When an O atom (bonded to 3 In; 3.34 Å from the defect) at an O vacancy (charge 0; the missing O was bonded to 3 In and 1 Ga; nearest metals In at 1.5 Å, In at 2.1 Å, In at 2.4 Å, Ga at 2.8 Å and In at 3.7 Å) in a-InGaZnO4 obtained at a quenching rate of 270 K ps⁻¹ is calculated with HSE06 on r²SCAN geometries (remark: such values missed their lab check; a learned potential made the glass), the ¹⁷O quadrupole coupling constant (C_Q) is 4.73 MHz.
When one gold atom on free-standing monolayer 1H-WS2 with one tungsten vacancy is calculated with r²SCAN+rVV10 (remark: not checked against measurements; may not be converged; leaving the opening costs more), the activation energy for penetration of the sheet from the site where it lands is 0.15 eV.
When In6 cluster on Al(111) (no reaction with the surface) is calculated with r²SCAN+rVV10 (remark: this method missed its lab check; a larger cell may hold a lower, longer shape), the energy of the heaped or upright form less the flat-lying form is 0.57 eV.
We ran one-shot HSE06 on r²SCAN+rVV10 orbitals and geometries on a freestanding rutile-type TiO2 (P42/mnm) nanosheet with (110) faces and a thickness of 4 cation layers (2 by 1 cell, each surface having taken up 2 NH3 for every 38 Å²) (remark: not checked against measurements; sensitive to the arrangement of H; one-shot gaps come out too wide in this compound; the k-mesh can miss a band edge) and found that its Eea relative to the bulk conduction-band edge (mean of both sides) is 1.38 eV.
When the reaction [C4H10O3Si]H* + MoO2Cl2 → [C4H10O3Si]MoOCl2(OH)* at a full inhibitor layer of butyltrihydroxysilane (bound by Si(nBu)(OH)3 → SiC4H11O3* + ½ H2; 5.6 per nm²) on bare TiN(100) (1.78 nm² cell) is calculated with r²SCAN+rVV10 (remark: not checked against measurements), the adsorbed-product state energy with respect to the isolated reactants is 1.61 eV.
When intact adsorbed NH on Ru(0001), with a full layer of H in fcc hollows (coverage 0.99 per nm²) is calculated with r²SCAN on r²SCAN+rVV10 geometries (remark: at best metastable, as a reacted form is lower; a bond of the surface opens), the WF after adsorption is 4.64 eV.
We ran DFT-r2SCAN on an In atom (bonded to 4 O; 3.06 Å from the defect) at interstitial H (charge -1; as a hydroxyl; nearest metals In at 2.6 Å, In at 2.7 Å, In at 3.0 Å, In at 3.0 Å and In at 3.1 Å) in amorphous In-Ga-Zn oxide (In:Ga:Zn = 3:1:2) (remark: not checked against measurements; a learned potential made the glass; the structure isn't a minimum in HSE06; it may ionize in a larger cell; metals trap two of the electrons, and in HSE06 such forms are almost never as stable as charge +1; includes a lasting rearrangement of the glass; without the cell's charged background, about 0.2 eV higher per unit of positive charge; with the core hole its sign may differ) and found that its initial-state In 1s core-level binding energy shift relative to the In average in the defect-free film is 0.41 eV and its In 1s binding energy shift without final-state effects, relative to the same atom in the absence of the defect is 0.04 eV.
When the reaction MoOCl4 → MoOCl3* + Cl* at a full inhibitor layer of aniline (bound by aniline → C6H6N* + ½ H2; 2.6 per nm²), less one molecule per cell, on bare Mo(110) (1.54 nm² cell, gas at 10 Pa) is calculated with transition-state theory on optB88-vdW//r²SCAN+rVV10 (remark: not checked against measurements; with estimated vibrations), the log10 of the rate constant from the adsorbed state in s⁻¹ at 400 °C is 11.2.
When an isolated pair of neutral B and V atoms (lowest electronic state found, relative to the separate atoms) is calculated with scalar-relativistic LDA (remark: not checked against measurements), the interatomic potential at 1.4 Å is -1.111 eV, the interatomic potential at 1.5 Å is -2.126 eV and the interatomic potential at 1.6 Å is -2.632 eV.
When the jump of one host Si atom into a neighboring Si vacancy in ZrSi2 (Cmcm) (2.6 Å jump with fractional vector -0.5, 0, -0.5, from the 4c Si site whose nearest neighbor is Si at 2.60 Å to an equivalent one) is calculated with PBEsol + a wind-force scattering model (remark: the same calculation in r2SCAN missed its lab check; the scattering model may not suit this case; its sign is often wrong in transition metals), the electromigration wind-force coefficient K, Z*_wind × ρ, with j parallel to the jump vector (negative = force in the direction of electron flow) is -198 μΩ-cm.
When an added Cu atom in a-TiO2 (charge: +2, configurational average over supercells) is calculated with DD-PBE0 on r²SCAN geometries (remark: not checked against measurements; a learned potential made the glass; a lower path may be missing), the barrier for 10 Å migration out of its deepest site is 1.89 eV.
When the reaction HexSH → C6H13S* + H* (by S-H scission, opening one of the surface's Si-O bonds; HexSH = hexanethiol) on methyl-terminated amorphous SiO2 with residual OH (2.8 Si-CH3 and 1.4 OH per nm²), a model of SiOCH (supercell area of 1.45 nm²) is calculated with optB88-vdW//r²SCAN+rVV10 (remark: r2SCAN+rVV10 missed its lab check on barriers; one patch of a glass that a learned potential made; the slab may have a lower form), the ETS − EIS, with the adsorbed state as initial state (IS) is 1.87 eV and the transition-state energy referenced to the reactants at infinite separation is 0.74 eV.
We ran LAK on LuAuSi (P-6m2) (r2SCAN-relaxed structure) and found that its vF (Fermi-surface average) is 6.43 ×10⁵ m/s.
We ran LAK on r²SCAN geometries on F-43m SiGe containing 3.7×10²⁰ cm⁻³ of Al_Ge defects (1.56% of Ge sites) (neutral dopants arranged periodically in an ordered alloy, fixed undoped r2SCAN cell, without spin-orbit interaction) (remark: the same calculation in HSE06 missed its lab check) and found that its hole Drude effective mass is 0.322 m_e and its intraband plasma frequency is 1.25 eV.
When the gas-phase dissociation AlMeBr⁻ → AlBr + CH3⁻ is calculated with ωB97M-V//ωB97X-D3(BJ) (remark: not checked against measurements), the dissociation energy (T = 0 K) is 3.00 eV.
When the (0001) surface of β-Si3N4 bearing 6.0 NH2 and 6.0 NH per nm², after 2.0 NH2 per nm² were replaced by Br (cell area 1.50 nm²) is calculated with r²SCAN+rVV10, the mean QTAIM (Bader) atomic charge in the starting surface, surface Si subsequently bonded to 1 added Br is 3.22 e, the mean QTAIM (Bader) atomic charge of surface Si in the modified surface, 1 added Br attached is 3.12 e, the mean d(Si–N) of intact back bonds, pre-modification, surface Si receiving 1 added Br is 1.723 Å and the mean Si–N back-bond length after modification, intact back bonds of surface Si bonded to 1 added Br is 1.708 Å.
When a substrate-free cubic CeO2 film (Fm-3m fluorite phase, (100) orientation, 6 cation layers) (NH3 uptake: 1 per 29 Å² per face) is calculated with r²SCAN+rVV10 (remark: not checked against measurements), the mean nearest-neighbor cation–anion distance in cation layer 1 from the surface (two-face average) is 2.308 Å, the mean nearest-neighbor cation–anion distance in cation layer 2 from the surface (two-face average) is 2.347 Å and the mean nearest-neighbor cation–anion distance in cation layer 3 from the surface (two-face average) is 2.349 Å.
When an O atom (bonded to 3 Ga at 1.85 to 1.95 Å) in amorphous Ga2O3 (defect-free, quenched sample 2) is calculated with LAK on r²SCAN geometries (remark: such values missed their lab check; a learned potential made the glass), the ¹⁷O quadrupole coupling constant (C_Q) is 4.22 MHz.
When an In atom (neighbours O at 2.05, 2.07, 2.14, 2.15 and 2.40 Å; nearest metal In at 3.35 Å; 4.3 Å from the defect) at an O vacancy (charge +1; the missing O was bonded to 2 Ga and 1 Zn; nearest metals Ga at 1.7 Å, Ga at 1.8 Å, Zn at 2.0 Å, Ga at 2.7 Å and Zn at 3.4 Å) in In-Ga-Zn oxide (amorphous, 1:3:2 metal atomic ratio) is calculated with HSE06 on r²SCAN geometries (remark: not checked against measurements; a learned potential made the glass; this method's Ga and In couplings were 30 to 70% too small in two measured radicals; the isotropic part lacks core polarization; this form is never the stable one in HSE06), the ¹¹⁵In isotropic hyperfine coupling constant is 43.1 MHz, the smallest-magnitude principal value of the ¹¹⁵In hyperfine tensor is 41.8 MHz, the principal ¹¹⁵In hyperfine coupling constant of intermediate magnitude is 42.1 MHz and the ¹¹⁵In HFCC (largest-magnitude principal component) is 45.4 MHz.
When the first transition state in the aqueous cleavage of the Si-N bond of Si(NH2)2-NH in the ring Si(NH2)2NH(SiH2NH) (a cluster model of silicon nitride) by HF2⁻ (3 further explicit waters, etchant at 1 mol/L, associative path; at this point: Si-F forms) is calculated with ωB97M-V/SMD//B3LYP-D4, the WBI(Si–N_leaving) is 0.74, the partial charge on the central Si from IAO population analysis is 1.74 e, the partial charge on the leaving nitrogen from intrinsic atomic orbital analysis is -1.19 e and the Wiberg bond index of the forming Si–F bond is 0.12.
We ran RPBE on 1 ML pseudomorphic Pd/Cu(100) (remark: the added element's arrangement is assumed) and found that its electron work function is 4.90 eV.
When the aqueous species Cu(CN)3²⁻ (trigonal planar, singlet, ligand bound by 3 C; ligand, in any protonation state: cyanide) is calculated with B3LYP-D4/C-PCM with no outer waters, the zero point energy EZP is 56.5 kJ mol⁻¹ and the copper coordination number (CN) is 3.
We ran HISS + transition-state theory with r²SCAN prefactors on an O vacancy in amorphous Ga-Zn oxide (Ga:Zn = 1:5) (mean over sites) (remark: a learned potential made the glass; not checked against measurements; in r2SCAN it would probably ionise first at most sites; a larger cell would probably lower r2SCAN's barrier at most sites) and found that its common logarithm of the vacancy jump frequency in s⁻¹ over the lowest barrier, charge state 0, at 100 °C is -12.6, its common logarithm of the vacancy jump frequency in s⁻¹ over the lowest barrier, charge state 0, at 250 °C is -5.0 and its common logarithm of the vacancy jump frequency in s⁻¹ over the lowest barrier, charge state 0, at 400 °C is -0.8.
We ran ωB97M(2)//PBE0-D3(BJ) on the gas-phase reaction ZnH(OiPr) → ZnH2 + Me2CO (remark: not checked against measurements) and found that its Δ‡H at 298 K (one step) is 133.5 kJ mol⁻¹.